compound	symmetry	functional	result
C8H12FNO4S	P-1, triclinic	r²SCAN+rVV10	N 2p electron count per atom (filled states) 3.3; mean energy of the filled nitrogen 2p states measured from the valence band edge -4.73 eV; S 3p electron count per atom (filled states) 1.4; mean energy of the filled sulfur 3p states measured from the valence band edge -7.53 eV; F 2p electron count per atom (filled states) 5.3; mean energy of the filled fluorine 2p states measured from the valence band edge -6.39 eV
BaIrO4 (barium iridium oxide)	P-1, triclinic	r2SCAN	Ba 5p electron count per atom (filled states) 5.9; mean energy of the filled barium 5p states measured from the valence band edge -11.62 eV; Ir 5d electron count per atom (filled states) 6.1; mean energy of the filled iridium 5d states measured from the valence band edge -5.09 eV; O 2p electron count per atom (filled states) 4.9; mean energy of the filled oxygen 2p states measured from the valence band edge -3.57 eV
Cu2AgZn2Ga2 intermetallic	C2/m, monoclinic	r2SCAN	Ga 4s electron count per atom (filled states) 1.4; occupied Ga 4s band centre relative to E_F -6.57 eV; Ga 4p electron count per atom (filled states) 2.7; occupied Ga 4p band centre relative to E_F -4.13 eV
MgHf2Cu2 intermetallic	P4/mbm, tetragonal	r2SCAN	Hf 5d electron count per atom (filled states) 3.3; occupied Hf 5d band centre relative to E_F -2.04 eV; Cu 3d electron count per atom (filled states) 9.6; occupied Cu 3d band centre relative to E_F -3.83 eV
KAuSn3 intermetallic	I4mm, tetragonal	r2SCAN	Sn 5p electron count per atom (filled states) 2.7; occupied Sn 5p band centre relative to E_F -2.94 eV
Ta8B11 (tantalum boride)	Imm2, orthorhombic	r2SCAN	Ta 5d electron count per atom (filled states) 3.9; occupied Ta 5d band centre relative to E_F -3.92 eV; B 2p electron count per atom (filled states) 2.5; occupied B 2p band centre relative to E_F -5.51 eV
LaHf2CuP4 (lanthanum hafnium copper phosphide)	Cmcm, orthorhombic	r2SCAN	P 3p electron count per atom (filled states) 3.9; occupied P 3p band centre relative to E_F -3.20 eV
GdTa4O12 (gadolinium tantalum oxide)	Pm, monoclinic	r2SCAN	O 2p electron count per atom (filled states) 4.9; mean energy of the filled oxygen 2p states measured from the valence band edge -2.45 eV
Ba2CoPdN	P4/mmm	r2SCAN	N 2p electron count per atom (filled states) 4.5; occupied N 2p band centre relative to E_F -3.50 eV
GaCu2ErSr2O7	Ima2, orthorhombic	r²SCAN+U	Ga 4p electron count per atom (filled states) 0.8; mean energy of the filled gallium 4p states measured from the valence band edge -3.27 eV; O 2p electron count per atom (filled states) 5.1; mean energy of the filled oxygen 2p states measured from the valence band edge -2.53 eV
Zr2Ni2Ga	Immm	r2SCAN	Zr 4d electron count per atom (filled states) 3.1; occupied Zr 4d band centre relative to E_F -2.12 eV; Ni 3d electron count per atom (filled states) 8.8; occupied Ni 3d band centre relative to E_F -2.41 eV; Ga 4s electron count per atom (filled states) 1.2; occupied Ga 4s band centre relative to E_F -7.25 eV
CsPb(CO3)F	P-6m2	r2SCAN	Cs 5p electron count per atom (filled states) 5.9; mean energy of the filled cesium 5p states measured from the valence band edge -6.53 eV; Pb 6s electron count per atom (filled states) 1.9; mean energy of the filled lead 6s states measured from the valence band edge -5.53 eV; Pb 6p electron count per atom (filled states) 0.8; mean energy of the filled lead 6p states measured from the valence band edge -3.52 eV
RbPbBr2Cl	I4/mcm	r²SCAN+rVV10	Rb 4p electron count per atom (filled states) 6.0; mean energy of the filled rubidium 4p states measured from the valence band edge -10.66 eV; Pb 6s electron count per atom (filled states) 2.0; mean energy of the filled lead 6s states measured from the valence band edge -6.97 eV; Pb 6p electron count per atom (filled states) 1.4; Br 4p electron count per atom (filled states) 5.5
Eu4B4O11F2	C2/c, monoclinic	r2SCAN	Eu 5d electron count per atom (filled states) 1.0; mean energy of the filled europium 5d states measured from the valence band edge -3.38 eV; Eu 4f electron count per atom (filled states) 6.2; mean energy of the filled europium 4f states measured from the valence band edge -1.04 eV; B 2p electron count per atom (filled states) 1.0; mean energy of the filled boron 2p states measured from the valence band edge -5.11 eV
Zr2Pt2Ge (zirconium platinum germanide)	P4/mbm, tetragonal	r2SCAN	Zr 4d electron count per atom (filled states) 2.9; occupied Zr 4d band centre relative to E_F -3.15 eV; Pt 5d electron count per atom (filled states) 8.9; occupied Pt 5d band centre relative to E_F -4.23 eV; Ge 4s electron count per atom (filled states) 1.5; occupied Ge 4s band centre relative to E_F -8.78 eV
Ba3Rh2O7 (barium rhodium oxide)	I4/mmm, tetragonal	r2SCAN	Ba 5p electron count per atom (filled states) 5.9; occupied Ba 5p band centre relative to E_F -11.41 eV; Rh 4d electron count per atom (filled states) 7.0; occupied Rh 4d band centre relative to E_F -3.64 eV; O 2p electron count per atom (filled states) 5.1; occupied O 2p band centre relative to E_F -3.11 eV